DFT results

We ran r²SCAN+rVV10 on CeRu2Si2 [I4/mmm] and found that its current spin polarization (I_maj − I_min)/(I_maj + I_min) is -48 %, its r.m.s. velocity on the Fermi surface is 3.30 10⁵ m/s, its smallest principal plasma frequency is 2.70 eV, its resistivity–mean free path product is 18.0 10⁻¹⁶ Ω m², its (ρλ)_min (best transport axis) is 12.0 10⁻¹⁶ Ω m² and its resistivity × electron MFP, worst axis is 24.0 10⁻¹⁶ Ω m².
We ran r2SCAN on monoclinic Ga3InMg6 [P2_1/m] and found that its current spin polarization (I_maj − I_min)/(I_maj + I_min) is 0.00 %, its smallest principal plasma frequency is 5.42 eV, its maximum directional plasma frequency ωp,max is 6.31 eV, its resistivity–mean free path product is 13.0 10⁻¹⁶ Ω m², its (ρλ)_min (best transport axis) is 11.8 10⁻¹⁶ Ω m² and its resistivity × electron MFP, worst axis is 15.1 10⁻¹⁶ Ω m².
We ran r²SCAN+rVV10 with independent particles and HSE06's gap, at long wavelengths on hexagonal Al12CdO19 [P6_3/mmc] (gap: HSE06, wavelength: 589, thickness: 500) and found that its long-wavelength refractive index (IPA) is 1.75 and its static birefringence Δn (IPA) is 0.006.
We ran r²SCAN+rVV10 on IrBi2 [Pnnm] and found that its shear modulus μ is 42 GPa and its Young's modulus (Y) is 110 GPa.
We ran r2SCAN on tetragonal Cd3S4Zn [I-42m] and found that its fraction of the positive contribution to thermal expansion canceled by modes with negative Grüneisen parameters at 300 K (r2SCAN) is 30 %, its r2SCAN full-QHA average linear CTE at 300 K is 5.5 ppm/°C and its absolute deviation of the average CLTE at 300 K from 17 × 10⁻⁶/K, calculated with r²SCAN is 11.62 ppm/°C.
When monoclinic Ho5S7 [C2/m] is calculated with r²SCAN, with independent particles, the thin-film extinction coefficient (k) at λ = 365 nm is 0.25 and the n_film(365 nm) is 2.99.
When cubic CdSe4Zn3 [P-43m] is calculated with r²SCAN+rVV10, the mean atomic volume is 23.8 Å³ per atom.
When the (10-1) surface plane of monoclinic C5Fe11Mo6 [C2/m] is calculated with r2SCAN, the specific surface energy is 2.47 J m⁻².
We ran Boltzmann equation in r²SCAN+U, with W's mass set to 55 on hübnerite (MnO4W) (temperature: 300, mass of: W, mass: 55.0) and found that its average phonon linewidth-to-frequency ratio at 300 K from the r2SCAN+U Boltzmann transport equation with the mass of one element modified is 1.95 %, its interband tunnelling share of the lattice thermal conductivity at 300 K (Boltzmann equation, r²SCAN+U, modified mass for one element) is 6.16 %, its τ_4ph⁻¹/τ_tot⁻¹ of heat-carrying modes (300 K, BTE, r²SCAN+U, modified mass for one element) is 6.0 % and its κ-weighted median phonon MFP at 300 K with mass substitution on one element (Boltzmann transport, r2SCAN with Hubbard U) is 15.2 nm.
We ran r²SCAN+rVV10 on rhombohedral GaIn3O6 [R-3] and found that its calculated Eg is 2.04 eV.
We ran r2SCAN on cubic B6Th [Pm-3m] and found that its bulk modulus is 204 GPa.
We ran r2SCAN on Th3P4-type Nd3Te4 and found that its ρ is 7.16 g/cm^3, its formation energy ΔEcp relative to the most competing phases is 58 meV per atom and its electronic DOS g(EF) is 0.69 per eV per atom. When it is measured, the density is 7.41 g/cm³ (cubic, theoretical density).